First-principles data

PBE0-D3(BJ)//ωB97X-D3(BJ) gives the gas-phase dissociation C2HF3 → CF2=CH + F (parent molecule: trifluoroethylene) (remark: not checked against measurements) a bond dissociation energy (BDE) at 0 K of 5.07 eV.
r²SCAN-D4//ωB97X-D3(BJ) gives the gas-phase dissociation MoBr(CO)2 → MoBr(CO) + CO (remark: not checked against measurements; a ground state's spin is unsure) a bond dissociation energy (BDE) at 0 K of 1.54 eV.
r²SCAN-D4//ωB97X-D3(BJ) gives the HfF₂ + Cl channel of gas-phase HfF₂Cl dissociation (remark: not checked against measurements; the spin-orbit correction may lower a closed shell slightly too much) a bond dissociation energy (BDE) at 0 K of 5.37 eV.
PBE0-D3(BJ)//ωB97X-D3(BJ) gives the gas-phase dissociation SiCl2(OMe) → SiCl2 + OCH3 (remark: not checked against measurements) a bond dissociation energy (BDE) at 0 K of 3.00 eV.
ωB97M-V//ωB97X-D3(BJ) gives the gas-phase dissociation ZnEt(NiPr2) → ZnEt + NiPr2 (remark: not checked against measurements) a bond dissociation energy (BDE) at 0 K of 3.07 eV.
PBE0-D3(BJ)//ωB97X-D3(BJ) gives the gas-phase dissociation TaCl(OEt) → TaCl + OEt (remark: not checked against measurements; a ground state's spin is unsure; a structure keeps a stray imaginary mode) a bond dissociation energy (BDE) at 0 K of 5.35 eV.
ωB97M-V//ωB97X-D3(BJ) predicts that the gas-phase dissociation GaMe2(OSiMe3) → GaMe(OSiMe3) + CH3 (remark: not checked against measurements) has a bond dissociation energy (BDE) at 0 K of 3.19 eV.
CCSD(T)//ωB97X-D3(BJ) predicts that the GeCl(OH) + Cl channel of gas-phase GeCl₂(OH) dissociation (remark: not checked against measurements) has a bond dissociation energy (BDE) at 0 K of 1.76 eV.